{"formula": "Cr3Si-type Mo3Si", "case": "Hf_Mo, 16.7% Hf-doped", "xc": "OFR2", "D(E) averaged from about 0.4 eV below to about 0.4 eV above E_F [states/eV per atom]": 0.460}
{"formula": "Ca2ZrPd9", "sg": "P4/mmm", "xc": "HSE12s", "D(E) averaged from about 0.4 eV below to about 0.4 eV above E_F [states/eV per atom]": 0.284}